DFT results

Compound; Symmetry; Case; Method; Computed E_gap [eV]
cubic Ba2GaSn6; Fm-3m, No. 225; -; HSEsol; 0.00
(100) orthorhombic Ac2CsF7 surface; Cmmm, No. 65; 15.5 Å film; HISS+SOC; 8.10
(11-20) hexagonal PdS2V surface; P-6m2, No. 187; 4.6 Å film; HSEsol; 0.00
Sc3O; P6322; (11-20) surface, 8.4 Å film; HSE06; 0.00
(100) orthorhombic Cu2Sc2Sn surface; Cmmm, No. 65; 8.3 Å film; r²SCAN+SOC; 0.00
(010) monoclinic AgBaCrTe3 surface; P21/m, No. 11; 8.5 Å film; WC; 0.00
Ag2ZrCl6; R-3; -; HSE12s; 4.31
Zr3HfTi2Ge2P; Amm2; -; LAK; 0.00